Calculated properties

orthorhombic PNO [I212121], +1.6% uniaxial strain parallel to [100] by hybrid DFT (HSE06) => theoretical band gap 6.77 eV
rhombohedral Ni2SnSb [R-3m] by DFT-PBEsol => V/N 17.3 Å³/atom
tetragonal Ga4PAs2Sb [I-4] by hybrid DFT (HSE06) => V/N 23.6 Å³/atom
InRhPdZn [F-43m] by LDA (VWN) => near-Fermi-level density of states (DOS, window half-width ≈ 0.2 eV) 0.500 states/eV per atom, avg. Fermi velocity vF 5.280 10⁵ m/s